Computed values

According to scalar-relativistic r2SCAN, an isolated pair of neutral Cu and Ga atoms (lowest electronic state found) has an energy of the HOMO with the atoms 2 Å apart of -4.67 eV.
According to r2SCAN + Landauer transport, the hcp Ru(0001) / L12 Al3Lu(111) junction (sequence from the lowest layer up, 13:3 near-coincidence of surface cells, strains within 2.3%, 16° rotation between one crystal's close-packed rows and the next's) (remark: this method missed its lab check on sharp joins of pure metals; an idealized interface) has an ASR (area-specific resistance) of 1.59 fΩ m², a mean electron reflectance for upward incidence from the lower Ru of 78.6 %, a mean electron reflection probability for incidence from the upper Al3Lu of 34.7 % and a specific Landauer conductance (per unit area) of 0.3556 ×10¹⁵ S/m².
At the LC-ωPBE-D3(BJ)/SMD//B3LYP-D4 level, the aqueous cleavage of the Ge-O bond of Ge(OH)3-OGeH3 (a cluster model of GeO2) by HF with H3O⁺ (3 further explicit waters, etchant at 1 mol/L, its parts already together, associative path) (remark: this method missed its lab check; the change with temperature is unreliable) shows a per-bond log10 TST rate (rate in s⁻¹) for 1 M preassociated etchant at T = 80 °C of 4.9.
According to HSE06+rVV10 on r2SCAN+rVV10 geometries, one iridium atom on an unsupported 1T-SnS2 monolayer with two sulfur vacancies, one on each side, at the closest possible distance (remark: not checked against measurements) has an activation energy for penetration of the sheet from the site where it lands of 2.54 eV.
At the r2SCAN molecular dynamics level, the recoil ejection of H from the surface of Ru(0001), with a full layer of H in fcc hollows (1.01 nm² slab at 0 K, outermost H with 3 bonds to substrate Ru, launched at 2.982 eV along the outward normal, single run) shows an outward z-displacement of H at time 2.33 fs of 0.54 Å, an outward z-displacement of H at time 5.17 fs of 1.06 Å, an outward z-displacement of H at time 9.47 fs of 1.58 Å and an outward z-displacement of H at time 14.95 fs of 2.01 Å.
At the rev-vdW-DF2//r2SCAN+rVV10 level, the removal of one surface atom as H2O(g) on HCl-adsorbed a-Al2O3 (2.7 HCl/nm², initially bare surface) (cell area 1.11 nm²) (remark: not checked against measurements; a rebuilt layer, which a real surface needn't reach; an upper bound; one patch of a glass that a learned potential made) shows a ΔE_rem (minimum over sites found, any ligands supplied by the surface) of 2.29 eV.
According to r2SCAN+rVV10, the reaction SiH3CH3(g) → SiH3* + CH3* (dissociative adsorption) at the two atoms of one dimer (bare Si and bare Si) on otherwise H-covered Si(001)-2×1 (2.36 nm² cell) has a new Si-Si bond length in the product of 2.34 Å and a formed C-Si bond length in the final state (FS) of 1.90 Å.
According to GGA-PBEsol, H at the Al(111)/TiN(111) coincidence interface with Ti-terminated TiN (1 solute per 0.90 nm², 13:12 surface unit cell match, twist angle 16.1°, TiN strain -1.7% and -1.7%) (remark: the same calculation in r2SCAN missed its lab check; an idealized interface, with no sites tried inside the TiN; the fracture surfaces are metastable; the conductor would break within itself first) has a ΔW_sep per solute atom (Rice-Wang), solute on the TiN fracture surface, negative for embrittlement of -1.37 eV.
According to PBE0-D3(BJ)//ωB97X-D3(BJ), the gas-phase reaction CH3CH2OH + Si(O)(OSiH3)3 → CH2CH2OH + Si(OH)(OSiH3)3 (second reactant: a molecular model of a non-bridging oxygen, which is an Si-O radical; surface modeled: silica) (remark: not checked against measurements) has an enthalpy of reaction at 298 K of -83.5 kJ/mol.
According to LAK on r2SCAN geometries, a Ga atom (bonded to 5 O at 1.90 to 2.00 Å) in amorphous In-Ga oxide (In:Ga = 1:2) (defect-free, quenched sample 2) (remark: such values missed their lab check; a learned potential made the glass; the sign means little, as η is near 1) has a ⁷¹Ga quadrupolar coupling constant C_Q of -16.3 MHz.
At the PBE0-D3(BJ) on r2SCAN+rVV10 geometries level, one triplet O2 molecule in hydrogenated amorphous silicon carbon nitride (SiCN:H) with 39 at.% H (model composition Si36N22C28H54) (remark: not checked against measurements; the glass is a bond-switching model; the search can miss sites where the gas takes an electron or reacts) shows a 5-cell median of the bottleneck energy on the easiest permeation path through the glass, relative to the permeant in vacuum of 0.32 eV and a median diffusion barrier over 5 cells (highest point on the lowest-barrier path through the glass, relative to the lowest-energy site) of 0.44 eV.
At the PBE0-D3(BJ)//ωB97X-D3(BJ) level, gaseous TaI2 (name: tantalum diiodide) (remark: the doublet is spin-contaminated, so the true gap may differ much; a ground state's spin is unsure) shows an electronic spin-state splitting E_doublet − E_quartet of 0.30 eV.
At the optB88-vdW//rev-vdW-DF2 level, the elementary step MoBr4(ads) + H(ads) → MoBr3(ads) + HBr(ads) on tetragonal MoSi2(112) with Si termination (remark: the same calculation in rev-vdW-DF2 missed its lab check; only an estimate, as no saddle converged; further bonds break past the saddle) shows an Ea relative to separately adsorbed reactants of 1.45 eV.
At the ωB97M-V/SMD//B3LYP-D4 with no outer waters level, [Ru(NO3)(OH)(H2O)4]+ in aqueous media (octahedral, doublet, ligand bound by 1 O; ligand, in any protonation state: nitrate) (remark: a structure keeps a stray imaginary mode) shows a highest occupied orbital eigenvalue εH of -9.614 eV, an orbital energy of the possibly diffuse LUMO of -0.890 eV, a gas-to-solution transfer energy (continuum solvent model) of -407.9 kJ/mol and a dipole moment about the center of mass of 12.63 D.
At the r2SCAN-D4//ωB97X-D3(BJ) level, gaseous CoClBr⁺ (quintet, cation of: bromochlorocobalt) (remark: the triplet is spin-contaminated, so the true gap may differ much) shows a ΔE_elec(triplet − quintet) of 0.98 eV.
According to r2SCAN+rVV10, a neutral B atom on Ga's site in clean Ga-adatom GaN(000-1)-(2×2) surface (surface supercell of 1.05 nm²) has a mean length of the B atom's bonds to the host (in an adatom's place) of 1.91 Å, a mean B–host bond length d_avg at a site in the second atomic layer of 1.66 Å, a mean length of the B atom's bonds to the host (in the fourth atomic layer) of 1.65 Å and a mean bond length ⟨d(B–host)⟩ for B at a site in the 6th atomic layer of 1.66 Å.
According to RPBE//rev-vdW-DF2, Zn(C2H5)F* → ZnF* + C2H5* on W(110) (remark: this method puts whole depositions too far uphill; an adsorbate has partly split) has a ΔrE for separately adsorbed species of -0.07 eV.
At the r2SCAN+rVV10 level, a freestanding (100)-oriented cubic Fm-3m HfO2 thin film with a thickness of 2 cation layers (adsorbate-free, no symmetry breaking allowed) (remark: not checked against measurements; keeps its phase only while its symmetry is held; the k-mesh can miss a band edge) shows a mean IE of the two faces of 7.33 eV, an EA (average of both surfaces) of 6.19 eV and a calculated band gap Eg (counting any surface states) of 1.14 eV.
According to CCSD(T)//ωB97X-D3(BJ), the gas-phase dissociative ionization e⁻ + CO(OH)2 → C(OH)2⁺ + O + 2 e⁻ (parent molecule: carbonic acid) has a thermodynamic threshold energy at 0 K of 15.73 eV.
At the HSE06 ΔSCF level, a Hf atom (bonded to 6 O at 2.04 to 2.24 Å; 2.3 Å from the defect's centre; 3.7 Å into the amorphous HfO2 from the interface) at an O vacancy (charge +1; spin moment 1 μB; 4.1 Å into the amorphous HfO2 from the interface) in a stack of amorphous HfO2 film on amorphous Al2O3 (remark: atoms' shifts narrowly missed their lab check; one small model of the interface; the mean of any spin-split line; includes a wider rearrangement of the stack; includes a move of the unpaired electrons, which photoemission may not show; the frozen core made Hf's shifts 21% too large in test molecules) shows a Hf 4f chemical shift from the average binding energy in the bulk-like region of the amorphous HfO2 in the absence of the defect of -0.71 eV.
According to rev-vdW-DF2, the band of the N-H stretch of weakly hydrogen-bonded NH bonded to three Al (6 modes per cell) on AlN(10-10), with one F on each top Al and one H on each top N (simulation cell of 0.9 nm²) (remark: not checked against measurements) has a per-cell infrared absorption intensity for light polarized normal to the surface of 130 km/mol.
According to r²SCAN, an interstitial H atom close to the interface between SiO2 and Si(001) (model no. 2) (7.3 Å into Si from interface 1, 2 Si bonds at q = +1, 1 Si bonds at q = -1) (remark: one site in one model; a metastable level in HSE06; its depth differs with its charge; the same calculation in HSE06 missed its lab check) has an ε(0/-1) − E_VBM, Si of 0.51 eV.
At the PBE0-D3(BJ) on r2SCAN+rVV10 geometries level, the reaction P-O + H2 → P-H + H-O of one molecule with one P-O bond in borophosphosilicate glass with three B and two P to 14 Si (modelled as Si28B6P4O75) (at one 1.56 Å bond picked as typical, with the attacked P bonded to 4 O, and the leaving O to 1 P and 1 Si at an angle of 147° to the bond) (remark: not checked against measurements; the glass is a bond-switching model) shows an energy of the pre-reaction complex relative to the gas-phase molecule and the bare glass of -0.14 eV.
According to ωB97M-V//ωB97X-D3(BJ), gaseous Rh(NMe2)3⁺ (cation of: tris(dimethylamido)rhodium) (remark: a structure keeps a stray imaginary mode) has a GS spin multiplicity of 2.